We ran r²SCAN on the (11-22) surface plane of D88 Zr5Si3 and found that its specific surface energy is 1.91 J m⁻².
When the (100) surface of Cd2GeO4 (space group Pnma) is calculated with r²SCAN, the specific surface energy is 0.62 J m⁻².
We ran r2SCAN+rVV10 on the (110) surface plane of Hf2Se3 (space group Cc, no. 9) and found that its specific surface energy is 0.89 J m⁻².
We ran r²SCAN on the (001) surface of Ba3Ta2O7 (space group I4/mmm) and found that its specific surface energy is 0.44 J m⁻².
We ran r²SCAN on the (100) surface plane of tetragonal Mo5Si3 and found that its specific surface energy is 2.55 J m⁻².
When the (010) surface plane of LaTh3N4 (space group Cmmm, no. 65) is calculated with r²SCAN, the specific surface energy is 1.10 J m⁻².
When the (11-20) surface plane of wurtzite LiCl is calculated with r2SCAN+rVV10, the specific surface energy is 0.33 J m⁻².
We ran r²SCAN on the (115) surface plane of Ti2GaSi3 (space group Amm2, no. 38) and found that its specific surface energy is 1.76 J m⁻².
We ran r²SCAN on the (201) surface plane of AcRh2Sn2 (space group P4/nmm, no. 129) and found that its specific surface energy is 1.12 J m⁻².
We ran r²SCAN on the (011) surface plane of DyTaN2 (space group Pnma, no. 62) and found that its specific surface energy is 1.96 J m⁻².
When the (001) surface plane of CuCd2GaS4 (space group Cm, no. 8) is calculated with r²SCAN, the specific surface energy is 0.39 J m⁻².
We ran r2SCAN+rVV10 on the (102) surface plane of La2O2Te (space group I4/mmm, no. 139) and found that its specific surface energy is 0.94 J m⁻².
When the (041) surface plane of CaBi2 (space group Cmcm, no. 63) is calculated with r2SCAN+rVV10, the specific surface energy is 0.64 J m⁻².
We ran r²SCAN on the (10-14) surface of Hf3Zr9O4 (space group R32) and found that its specific surface energy is 2.06 J m⁻².
We ran r2SCAN+rVV10 on the (100) surface of PdPS (space group Pbcn) and found that its specific surface energy is 0.24 J m⁻².
When the (102) surface plane of kusachiite (Bi2CuO4) is calculated with r²SCAN, the specific surface energy is 0.63 J m⁻².